First-principles data

gaseous SiMe2(SH), name: dimethyl(sulfanyl)silicon | G0W0@ωB97X-D3(BJ)//ωB97X-D3(BJ) (remark: not checked against measurements) | ionization energy of occupied level 13, counted from the highest, degenerate levels grouped 22.4 eV | ionization energy of occupied level 14, counted from the highest, degenerate levels grouped 23.1 eV
gaseous BMe2(dmae), name: (2-dimethylaminoethoxy)dimethylborane | G0W0@ωB97X-D3(BJ)//ωB97X-D3(BJ) | ionization energy of occupied level 13, counted from the highest, degenerate levels grouped 15.4 eV | ionization energy of occupied level 14, counted from the highest, degenerate levels grouped 15.9 eV | ionization energy of occupied level 15, counted from the highest, degenerate levels grouped 16.7 eV | ionization energy of occupied level 16, counted from the highest, degenerate levels grouped 17.1 eV | ionization energy of occupied level 17, counted from the highest, degenerate levels grouped 17.7 eV | ionization energy of occupied level 18, counted from the highest, degenerate levels grouped 19.9 eV
gaseous ZrEtCl, name: chloro(ethyl)zirconium | G0W0@ωB97X-D3(BJ)//ωB97X-D3(BJ) (remark: not checked against measurements; a ground state's spin is unsure) | ionization energy of occupied level 13, counted from the highest, degenerate levels grouped 36.8 eV
gaseous In(NMe3), name: (trimethylamine)indium | G0W0@ωB97X-D3(BJ)//ωB97X-D3(BJ) (remark: not checked against measurements) | ionization energy of occupied level 13, counted from the highest, degenerate levels grouped 23.6 eV | ionization energy of occupied level 14, counted from the highest, degenerate levels grouped 29.3 eV
gaseous HfCl2(NEt2), name: dichloro(diethylamido)hafnium | G0W0@ωB97X-D3(BJ)//ωB97X-D3(BJ) (remark: not checked against measurements) | ionization energy of occupied level 13, counted from the highest, degenerate levels grouped 14.8 eV | ionization energy of occupied level 14, counted from the highest, degenerate levels grouped 16.1 eV | ionization energy of occupied level 15, counted from the highest, degenerate levels grouped 16.5 eV | ionization energy of occupied level 16, counted from the highest, degenerate levels grouped 19.4 eV | ionization energy of occupied level 17, counted from the highest, degenerate levels grouped 21.1 eV | ionization energy of occupied level 18, counted from the highest, degenerate levels grouped 23.2 eV
gaseous WCl5(thf), name: pentachloro(tetrahydrofuran)tungsten | G0W0@ωB97X-D3(BJ)//ωB97X-D3(BJ) (remark: not checked against measurements) | ionization energy of occupied level 13, counted from the highest, degenerate levels grouped 13.5 eV | ionization energy of occupied level 14, counted from the highest, degenerate levels grouped 13.6 eV | ionization energy of occupied level 15, counted from the highest, degenerate levels grouped 13.7 eV | ionization energy of occupied level 16, counted from the highest, degenerate levels grouped 13.9 eV | ionization energy of occupied level 17, counted from the highest, degenerate levels grouped 14.4 eV | ionization energy of occupied level 18, counted from the highest, degenerate levels grouped 14.8 eV
gaseous B(CH2tBu)Cl2, name: dichloro(neopentyl)borane | G0W0@ωB97X-D3(BJ)//ωB97X-D3(BJ) | ionization energy of occupied level 13, counted from the highest, degenerate levels grouped 16.9 eV | ionization energy of occupied level 14, counted from the highest, degenerate levels grouped 18.2 eV
gaseous Ge(OMe)3, name: trimethoxogermanium | G0W0@ωB97X-D3(BJ)//ωB97X-D3(BJ) (remark: not checked against measurements) | ionization energy of occupied level 13, counted from the highest, degenerate levels grouped 15.5 eV | ionization energy of occupied level 14, counted from the highest, degenerate levels grouped 16.1 eV | ionization energy of occupied level 15, counted from the highest, degenerate levels grouped 17.9 eV | ionization energy of occupied level 16, counted from the highest, degenerate levels grouped 22.3 eV | ionization energy of occupied level 17, counted from the highest, degenerate levels grouped 30.4 eV | ionization energy of occupied level 18, counted from the highest, degenerate levels grouped 31.1 eV
gaseous SiCl2(OMe), name: dichloro(methoxo)silicon | G0W0@ωB97X-D3(BJ)//ωB97X-D3(BJ) (remark: not checked against measurements) | ionization energy of occupied level 13, counted from the highest, degenerate levels grouped 16.0 eV | ionization energy of occupied level 14, counted from the highest, degenerate levels grouped 16.4 eV | ionization energy of occupied level 15, counted from the highest, degenerate levels grouped 18.2 eV | ionization energy of occupied level 16, counted from the highest, degenerate levels grouped 23.3 eV | ionization energy of occupied level 17, counted from the highest, degenerate levels grouped 25.3 eV | ionization energy of occupied level 18, counted from the highest, degenerate levels grouped 25.9 eV
gaseous Ge(NMe2)2, name: bis(dimethylamido)germanium | G0W0@ωB97X-D3(BJ)//ωB97X-D3(BJ) (remark: not checked against measurements) | ionization energy of occupied level 13, counted from the highest, degenerate levels grouped 20.6 eV | ionization energy of occupied level 14, counted from the highest, degenerate levels grouped 22.8 eV | ionization energy of occupied level 15, counted from the highest, degenerate levels grouped 27.3 eV
gaseous Ti(NCO)(OMe)3, name: (isocyanato)trimethoxotitanium | G0W0@ωB97X-D3(BJ)//ωB97X-D3(BJ) (remark: not checked against measurements) | ionization energy of occupied level 13, counted from the highest, degenerate levels grouped 27.7 eV | ionization energy of occupied level 14, counted from the highest, degenerate levels grouped 30.5 eV | ionization energy of occupied level 15, counted from the highest, degenerate levels grouped 32.9 eV
gaseous Cr(CO)4(NH3), name: amminetetracarbonylchromium | G0W0@ωB97X-D3(BJ)//ωB97X-D3(BJ) (remark: not checked against measurements) | ionization energy of occupied level 13, counted from the highest, degenerate levels grouped 18.4 eV | ionization energy of occupied level 14, counted from the highest, degenerate levels grouped 18.4 eV | ionization energy of occupied level 15, counted from the highest, degenerate levels grouped 18.7 eV | ionization energy of occupied level 16, counted from the highest, degenerate levels grouped 29.6 eV | ionization energy of occupied level 17, counted from the highest, degenerate levels grouped 33.3 eV | ionization energy of occupied level 18, counted from the highest, degenerate levels grouped 34.0 eV